According to rev-vdW-DF2, the WBr5 adsorbate on a tetragonal WSi2(112) slab with Si termination and a pre-existing Cl adlayer of 6.4 atoms nm⁻² (in-plane cell area 1.24 nm²) (remark: the surface itself rearranges; the layer rearranges into a higher form than its reference, and a lower one may exist; the layer has a lower arrangement that the search missed; may include a further rebuilding of the surface) has a closest Br(ads)–Si(surf) contact of 2.42 Å and a longest tungsten-bromine bond length in the adsorbate of 2.74 Å.